Calculated properties

According to rev-vdW-DF2, an ordered monolayer of the phosphonic acid C12H11O3P (R-PO(OH)2 → RPO3H* + ½ H2, R = biphenyl-4-yl) on bare Al(111) surface (remark: this kind of calculation missed its lab check; at one density or more, a proton has passed between the heads, so the equation gives their average form) has a grafting density giving the lowest per-molecule energy (of 3.63, 4.15 and 4.84) of 3.63 molecules/nm².